DFT results

| Crystal | System | Functional | Remark | Dissociation energy at 0 K [eV] |
|---|---|---|---|---|
| gas-phase dissociation SiH2(thf) → SiH2 + THF | thf: tetrahydrofuran | PBE0-D3(BJ)//ωB97X-D3(BJ) | not checked against measurements | 0.99 |